formula & case & functional & remark & core-level Zn 2p3/2 binding energy (from the vacuum level of the adsorbate-free surface, calibrated to one measured line) [eV] \\
\hline
pristine surface of amorphous InGaZnO$_4$ & surface Zn atom (bonded to 3 O, and to N of the adsorbate; 1.4 Å below the adsorbate-free surface's top heavy atom) beside intact adsorbed Ta(NMe2)5, coverage 0.86 × 10¹⁴ cm⁻² & r2SCAN ΔSCF on r2SCAN+rVV10 geometries & its lab check passed, but had no case like this; one small patch, and a learned potential made the glass; partly dissociated, with a bond stretched by over 18%; its calibration, in a metal, may not carry over; at best metastable, as a reacted form is lower; a bond of the surface opens & 1026.86 \\